{"compound": "CoNi2Si6", "space_group": "I4/mmm", "method": "r2SCAN", "mean atomic volume [Å^3/atom]": 12.7}
{"compound": "MgCdZn2S4", "space_group": "I-42m", "system": "+2.25% biaxial strain in the (001) plane", "method": "r2SCAN", "mean atomic volume [Å^3/atom]": 22.0}